Compound & Space group & Method & Result \\
\hline
(NH4)2S5 & P21/c & r2SCAN+rVV10 & effective mass of holes at 10° to the a-axis 1.1 mₑ; hole effective mass along b 7.3 mₑ; hole effective mass m$_h$* at 10° from the (001) normal 12 mₑ \\
ordered Cd$_{0.5}$Zn$_{0.5}$Te & P3m1 & r2SCAN+rVV10 & basal-plane hole effective mass 0.65 mₑ; c-axis hole effective mass 1.3 mₑ \\
Li2NbI6 & R-3 & r2SCAN+rVV10 & basal-plane hole effective mass 3.0 mₑ; c-axis hole effective mass 4.1 mₑ \\
BaHfSi2O7 & C2, monoclinic & r²SCAN & m$_h$* at 16° from [101] 1.8 mₑ; hole effective mass along b 3.2 mₑ; m$_h$* at 7° from [10$\bar{1}$] 10 mₑ \\
NaBiGe2Cl8 & P-1 & r2SCAN+rVV10 & m$_h$* at 23° from [11$\bar{1}$] 0.88 mₑ; m$_h$* at 16° from [011] 1.0 mₑ; m$_h$* at 19° from [1$\bar{1}$0] 3.0 mₑ \\
La$_3$SbO$_7$ & P$\bar{1}$ & r²SCAN & hole effective mass at 2° from the normal to the ac plane 2.7 mₑ; valence-band hole effective mass at an angle of 9° to c 6.4 mₑ; effective mass of holes at 9° to the a-axis 8.3 mₑ \\
FePaTcO$_6$ & P$\bar{3}$1c & r2SCAN+U & basal-plane hole effective mass 6.8 mₑ; c-axis hole effective mass 2.9 mₑ \\
ZnBe$_2$Se$_3$ & Cc & r²SCAN & hole effective mass m$_h$* at 5° from the (001) normal 0.37 mₑ; effective mass of holes at 5° to the a-axis 0.85 mₑ; hole effective mass along b 1.1 mₑ \\
KTlCu2Br4 & I222 & r2SCAN+rVV10 & hole effective mass along b 1.7 mₑ; hole effective mass along the a axis 1.7 mₑ; c-axis hole effective mass 3.4 mₑ \\
Tl2Sc2UTe6 & C2/m, monoclinic & r2SCAN+rVV10 & hole effective mass along b 0.57 mₑ; hole effective mass along the a axis 0.72 mₑ; hole effective mass perpendicular to the ab plane 15 mₑ \\
CsPaBr$_6$ & R$\bar{3}$m & r2SCAN+rVV10 & basal-plane hole effective mass 2.3 mₑ; c-axis hole effective mass 2.0 mₑ \\
RbLiTeO$_3$·2H$_2$O & P1 & r²SCAN & effective mass of holes at 3° to the a-axis 1.5 mₑ; hole effective mass at 4° from the normal to the ac plane 30 mₑ \\
Y$_{10}$Ta$_4$O$_{25}$ & Pm & r²SCAN & hole effective mass along b 4.0 mₑ; hole effective mass along the a axis 4.9 mₑ \\
Co$_3$Mn$_5$O$_{16}$ & Cm & r2SCAN+U & effective mass of holes at 2° to the a-axis 3.4 mₑ; hole effective mass along b 6.0 mₑ; hole effective mass m$_h$* at 2° from the (001) normal 35 mₑ \\
CdRhF$_5$ & C2/c & r²SCAN & c-axis hole effective mass 1.9 mₑ; m$_h$* (⊥ bc plane) 24 mₑ \\
MgV5O12 & P1 & r2SCAN+U & hole effective mass along b 3.6 mₑ; effective mass of holes at 14° to the a-axis 8.9 mₑ \\